{"formula": "In0.25Al0.75As0.5625P0.4375/InxGa1−xP (x = 0.3125) heterojunction on GaAs(001)", "xc": "HSE06 + SOC", "conduction band offset ΔE_c (positive if lower in In0.25Al0.75As0.5625P0.4375) [eV]": 0.091, "valence band offset ΔE_v (positive if lower in In0.3125Ga0.6875P) [eV]": -0.134, "calculated bandgap of In0.25Al0.75As0.5625P0.4375 [eV]": 2.003, "calculated bandgap of In0.3125Ga0.6875P [eV]": 1.960}
{"formula": "fcc Co(100)/Cs2PtC2(11-20) junction", "xc": "r²SCAN+rVV10", "remark": "this method failed a lab check: work of separation", "interface separation energy [J/m^2]": 1.04}